DFT results

the reaction Ru(Me-amd)2(CO)2* → Ru(CH3NC(CH3)NCH2)(Me-amd)(CO)2* + H* on Al-terminated RuAl(100) precovered with 22.3 Ru per nm², 1.61 nm² cell, Me-amd: N,N'-dimethylacetamidinate
functional: harmonic transition-state theory on RPBE//rev-vdW-DF2
remark: the search may have missed a lower arrangement of the layer; may be too fast, as any rise to the separated fragments isn't counted
log10 γ at 300 °C, γ = reaction probability per gas-surface collision: 0.0

Ru(0001) slab with an ordered (2×2) overlayer of O adatoms in threefold hcp positions (¼ monolayer), C atom (bonded to F, and to 3 Ru of the surface) of intact adsorbed CF, coverage 0.99 per nm²
functional: r²SCAN on r²SCAN+rVV10 geometries
remark: at best metastable, as a reacted form is lower
initial-state Bader charge of C (no core hole): 0.26 e
final-state Bader charge of C, including the core-hole charge: -0.26 e
core-hole-induced increase in the adsorbate's Bader electron count (overestimates CT): 1.24

wurtzite AlN (space group P63mc), Ga on Al's site next to Mg on Al's site, charge 0, spin 1/2, about Cs symmetry, nucleus: N with 2 Al at 1.90 Å, 1 Ga at 1.96 Å and 1 Mg at 2.24 Å, with the most spin
functional: DD-PBE0 on HSE06 geometries
¹⁴N Fermi contact hyperfine constant: 17.3 MHz
¹⁴N dipolar HFCC A_dip (A∥ = A_iso + 2A_dip): 31.2 MHz
quadrupolar coupling constant C_Q for nitrogen-14: 4.87 MHz
local spin population from Voronoi analysis: 0.658 electrons

O vacancy near the interface of a-HfO2 on ML WSe2, 6.3 Å into the amorphous HfO2 from interface 1, total charge 0, reaction: among the atoms of the O vacancy + H2, a step that breaks Hf-O, Hf-O, Hf-O and Hf-H and forms Hf-H and Hf-O
functional: HISS + transition-state theory with a kT/h prefactor
remark: one path at one site in one model; a more direct path may be much lower; the start differs between HSE06 and r2SCAN; not checked against measurements
log10(k_forward [s⁻¹]), ZPE included, at 125 °C: 9.6
log10(k_forward [s⁻¹]), ZPE included, at 400 °C: 11.2